DFT results

Task: estimate the RPBE on rescaled rev-vdW-DF2 geometries result for subsurface nitrogen occupying an interstitial position in Rh(100) (1.7 nitrogen atoms per nm², in the most stable of the sites lying 2.15 to 4.3 Å under the surface) (remark: the same calculation in rev-vdW-DF2 missed its lab check on pure metals).
Answer: N absorption energy E_abs referenced to gas-phase NH₃ − 3/2 H₂ (negative values are exothermic) 2.80 eV and energy relative to the adsorbed state N* 2.09 eV

Q: What does rev-vdW-DF2//ωB97M-V give for the gas-phase reaction Ni(dmap)2 → NiH(dmap) + CH3N(CH3)CH2C(CH3)O (dmap: 1-dimethylamino-2-propoxide) (remark: the same calculation in ωB97M-V missed its lab check on main-group barriers; the saddle lies below the separated products; a ground state's spin is unsure; the products need a change of spin)?
A: The activation enthalpy at 298 K (one step) is 142.2 kJ mol⁻¹.

Task: estimate the LAK + Boltzmann transport with a constant relaxation time result for BaIn (Cmcm) (relaxed using the r2SCAN functional, c the shortest axis and b the longest) (remark: the same calculation in r2SCAN missed its lab check on Hall coefficients for a constant mean free path; the mean Hall coefficient's sign depends on the scattering that is assumed).
Answer: initial slope dρ_H/dB of the ordinary Hall resistivity for B ∥ a at 295 K (negative if electron-like) -7.25 ×10⁻¹⁰ m³/C, ordinary low-field Hall coefficient RH for B ∥ b at 295 K (negative for electrons) 0.446 ×10⁻¹⁰ m³/C, ordinary part of the weak-field Hall coefficient at 295 K for H//c (RH < 0 if electron-like) -19.9 ×10⁻¹⁰ m³/C and direction-averaged ordinary low-field Hall coefficient RH at 295 K (negative for electrons) -8.89 ×10⁻¹⁰ m³/C

Q: What does LDA on r²SCAN+rVV10 geometries give for a T-phase (P42/nmc) HfO₂ (110) film with 6 layers of metal ions and vacuum on both sides (indexed in a 3.6 × 3.6 × 5.2 Å basis, double-sided HCl adsorption, 2 per side per 26 Å² cell) (remark: not checked against measurements)?
A: The parent bulk phase energy with the monoclinic (P21/c) bulk set to zero is 114.6 meV per cation.

Task: estimate the RPBE ΔSCF on r²SCAN+rVV10 geometries result for a Co atom (bonded to 7 C) of gaseous dicarbonyl(cyclopentadienyl)cobalt (CoCp(CO)2) (in the isolated-molecule limit) (remark: its calibration, in a metal, may not carry over; less sure for a transition metal in a compound).
Answer: EB(Co 2p3/2) (E_vac = 0, calibrated to one experimental line) 786.33 eV

Q: What does LDA give for the P21/c monoclinic phase of ZrO₂ with Ca dopants at 3.12% of cation sites and charge-neutralizing O vacancies at 1.56% of sites (coherent with the (001) plane of the polar phase at +1% biaxial strain, in its own most stable orientation, one SQS supercell (Zr₃₁CaO₆₃)) (remark: not checked against measurements)?
A: The short lattice constant of the pseudocubic cell is 5.070 Å, the intermediate-length cell edge in the pseudocubic setting is 5.210 Å and the largest pseudocubic lattice parameter is 5.266 Å.

Q: What does HISS give for O vacancy decorated with 2 F atoms near the amorphous HfO₂/amorphous In₃GaZn₂O₈ interface (d_int = 0.5 Å (in a-In₃GaZn₂O₈, from interface #1)) (remark: one site in one model; a lower structure may be missing; not checked against measurements)?
A: The reaction energy for defect passivation using F₂ molecules as source or sink of atoms, Fermi level at the middle of the amorphous In₃GaZn₂O₈ band gap (exothermic negative) is -7.17 eV and the reaction energy of defect + 2 HF → passivated defect + H₂ (negative if exothermic), Fermi level at mid-gap of amorphous In₃GaZn₂O₈ is -1.09 eV.

Task: estimate the HSE06-D3(BJ)//r²SCAN+rVV10 result for the reaction O-MoCl4* + Si2H6 → O-MoHCl3* + SiH2(SiH3)Cl (ligand swap with a co-reactant; following O-H* + MoCl5 → O-MoCl4* + HCl; the grafted Mo is bonded to one O of the surface) on alpha-cristobalite SiO₂ (101) surface, single silanol coverage 4.9 /nm² (surface supercell of 1.63 nm²) (remark: not checked against measurements).
Answer: barrier height referenced to the adsorbed state 0.66 eV, transition state energy with respect to the isolated reactants 0.24 eV, Eb,rev referenced to the adsorbed products 0.93 eV and overall energy barrier including desorption (largest rise from any state to a later one) 0.70 eV

Q: What does HISS give for F interstitial in amorphous In-Zn-O (In:Zn = 1:2) (site of a threefold-coordinated fluoride anion at charge -1, F–Zn distances of 1.88, 2.26 and 2.30 Å, Fermi energy at the conduction band edge, with respect to ½F₂) (remark: a learned potential made the glass; not checked against measurements; one site in one model)?
A: The energy required to form the defect in charge state -1 is -3.28 eV.

Task: estimate the r²SCAN result for La substituting for Al in a stack of amorphous Al₂O₃ sandwiched between TiN(001) electrodes, with 5.2 nm⁻² of excess O (in a-Al₂O₃, 8.9 Å from the outermost atomic plane of the electrode at interface 2, coordinated by 4 O, 8.6×10¹³ cm⁻²) (remark: one site in one model; includes another atom's leaving its site; includes a wider rearrangement of the stack; not checked against measurements).
Answer: formation energy at the electrode's Fermi level (against double hcp La and fcc Al) -0.54 eV

Q: What does scalar-relativistic r²SCAN give for the isolated neutral He–Ar diatomic system (pair potential normalized to the Coulomb repulsion of the bare nuclei, lowest electronic state obtained) (remark: this method missed its lab check on noble gases' repulsion below 80 eV)?
A: The screening function at an interatomic distance of 2 Å is 0.00248, the screening function at an interatomic distance of 2.2 Å is 0.00127, the screening function at an interatomic distance of 2.4 Å is 0.000633, the screening function at an interatomic distance of 2.6 Å is 0.000309 and the screening function at an interatomic distance of 2.8 Å is 0.000149.

Task: estimate the HSE06 result for an O vacancy near the interface of HfO2/SiO2 on Si(001) (4.5 Å into the amorphous HfO2 from interface 2, the first interface of SiO2 with HfO2, total charge +1, reaction: H in the O vacancy → the vacancy + H on a nearby anion) (remark: one path at one site in one model; not checked against measurements).
Answer: forward activation energy 1.97 eV, Ea,rev 0.59 eV and energy change of the reaction (products minus reactants) 1.39 eV